First-principles data

Task: estimate the r²SCAN result for Rh4CaSr in F-43m, cubic.
Answer: avg. Bader vol. (Sr) 16.3 Å³, avg. Bader vol. (Ca) 12.8 Å³ and avg. Bader vol. (Rh) 20.1 Å³

Q: What does r²SCAN give for Zn3La3Si2 in Cmcm, orthorhombic?
A: The avg. Bader vol. (La) is 24.8 Å³, the avg. Bader vol. (Zn) is 22.1 Å³ and the avg. Bader vol. (Si) is 25.8 Å³.

Q: What does r2SCAN+U give for CrMn3MgO8 in Cm, monoclinic?
A: The avg. Bader vol. (Mg) is 5.4 Å³, the avg. Bader vol. (Mn) is 7.2 Å³, the avg. Bader vol. (Cr) is 7.8 Å³ and the avg. Bader vol. (O) is 13.4 Å³.

Task: estimate the r²SCAN result for Hf2Sr3O7 in Ccce, orthorhombic.
Answer: avg. Bader vol. (Sr) 17.1 Å³, avg. Bader vol. (Hf) 9.7 Å³ and avg. Bader vol. (O) 14.9 Å³